First-principles data

Off-center O on Pt's site in PtAl2 (Fm-3m) was studied in PBEsol (remark: not checked against measurements; a lower pair with a displaced host atom isn't counted), where its formation energy relative to the most stable O site in the extreme Pt-rich limit, where a native defect has zero formation energy equals 0.35 eV.